ωB97M-V//ωB97X-D3(BJ) predicts that the gas-phase reaction e + Ir(SiH₃)(CO)₃ → CO⁺ + Ir(SiH₃)(CO)₂ + 2e (remark: not checked against measurements) has a thermochemical threshold Eth(0 K) of 15.95 eV.